Simulation summary

Cu₆Br₂FI₃ (space group No. 157)
functional: LAK
remark: doubtful: it includes the strain energy of another functional's geometry
Cu₂BrI–Cu₂FI mixing energy (P3m1 endmembers as reference): 2.239 meV/atom